Calculated properties

HSE06@PBE predicts that K4PtPd [R-3m] has a calculated band gap of 1.13 eV.
HSE06@PBE gives the (112̄0) facet of PbCdSSe [P3m1, trigonal] (8.1 Å thick film) an ionization potential of 5.87 eV.
PBE gives Pd₂AsPBr₂ [P2₁, monoclinic] an energy of formation of -0.19 eV per atom.
PBEsol predicts that the (100) facet of TiTaSiGe [Pmmn, orthorhombic] (5.4 Å thick film) has a density of states within about 0.2 eV of the Fermi level of 0.829 states/eV per atom.